- low quartz (O2Si), B–Li complex (B_Si–Li_i), charge 0, C1 but nearly C2 symmetry, local vibrational mode: the highest of 4, mostly of atoms other than the defect's B, in a phonon gap: DFT (r2SCAN) modal KE fraction (nearby Si, 3rd highest value of 4) 0.04, squared amplitude of the normalised mass-weighted eigenvector on a nearby Si atom (4th largest value among 4 such atoms) 0.03
- bixbyite In2O3 (Ia-3), Si on In's site next to interstitial H, charge +2, C1 symmetry, local vibrational mode: the 4th highest of 7, mainly a stretch of O-Si: DFT (r2SCAN) fraction of the mode's kinetic energy on one O atom 1.67 Å from the defect Si atom 0.58, mode kinetic energy fraction on the defect Si 0.36, angle of the mode eigenvector to a ⟨111⟩ axis at the defect's silicon atom 12 deg
- zinc-blende AlAs (F-43m), O–Si complex (O_As–Si_Al), charge +1, C3v symmetry, local vibrational mode: the 5th highest of 5, 2-fold degenerate, in a phonon gap: DFT (r2SCAN) proportion of the vibrational mode's kinetic energy carried by an Al neighbour 1.92 Å away from the O of the defect (greatest share of 3 such neighbours) 0.15, kinetic energy distribution (KED) fraction for the 2nd most contributing of 3 Al atoms located 1.92 Å from the defect O 0.14, fraction of the mode's kinetic energy on an Al atom 1.92 Å from the defect's O (3rd largest fraction among 3 such atoms) 0.14, mode kinetic energy fraction on the defect O 0.12, fraction of the mode's kinetic energy on a nearby As atom (largest contribution among 5 such atoms) 0.05, fraction of the mode's kinetic energy on a nearby As atom (2nd largest contribution among 5 such atoms) 0.05
- wurtzite ZnO (P63mc), N on O's site next to interstitial H, charge 0, Cs symmetry, local vibrational mode: the 2nd highest of 3, a bend or wag of H across its bond to N: DFT (r2SCAN) mode kinetic energy fraction on the defect H 0.92, mode kinetic energy fraction on the defect N 0.03, mode KE fraction on one Zn (2.03 Å from defect N) 0.02, polar angle θ of the displacement relative to c (defect H) 84 deg
- 2H-S2W, H interstitial (H_i), 2H polytype, at the measured lattice, charge 0, Cs symmetry, local vibrational mode: the 2nd highest of 4, a bend or wag of H across its bond to S: DFT (r2SCAN) mode kinetic energy fraction on the defect H 0.95, fraction of the mode's kinetic energy on one S atom 1.43 Å from the defect H atom 0.04, polar angle θ of the displacement relative to c (defect H) 43 deg
- 4H-SiC (P63mc), Mg on Si's site next to interstitial H, 4H polytype, charge 0, C1 but nearly Cs symmetry, local vibrational mode: the 2nd highest of 3, a bend or wag of H across its bond to C: DFT (r2SCAN) mode kinetic energy fraction on the defect H 0.81, mode KE fraction on one C (1.08 Å from defect H) 0.14, mode KE fraction on one Mg (1.74 Å from defect H) 0.03, polar angle θ of the displacement relative to c (defect H) 67 deg
- alpha-Ge, O interstitial (O_i), at the measured lattice, charge 0, C1 but nearly C2 symmetry, local vibrational mode: the 2nd highest of 2: DFT (r2SCAN) mode kinetic energy fraction on the defect O 0.54, greater of the fractional contributions to the mode kinetic energy from the 2 Ge neighbours 1.77 Å away from the O of the defect 0.23, mode KE fraction on one Ge at 1.77 Å from defect O (lower of 2 values) 0.23, angle of the mode eigenvector to a ⟨110⟩ axis at the defect's oxygen atom 3 deg
- monoclinic HfO2 (P21/c), Ba on Hf's site next to N on O's site, charge +2, at a 3-fold site of O, C1 symmetry, local vibrational mode: the highest of 2, mainly a stretch of O-N: DFT (r2SCAN) mode kinetic energy fraction on the defect N 0.61, fraction of the mode's kinetic energy on one O atom 1.34 Å from the defect N atom 0.29, fraction of the mode's kinetic energy on one O atom 1.39 Å from the defect N atom 0.09